DFT results

AM05 run on Pd3AuSn2 (P-3m1, #164) finished: atomic volume = 16.8 Å³ per atom
r2SCAN run on CdSnP2 (I-42d, #122), in the ZnSnP2 lattice finished: calculated minimum vertical band gap = 1.457 eV [expt.: unstrained CdSnP2 (I-42d): band gap = 1.2 eV]